Calculated properties

- Ta₂NbWC₂ [P3m1]: MACE-MPA-0 (machine-learned potential) lowest optical phonon at the zone centre (negative if imaginary) 50.45 cm⁻¹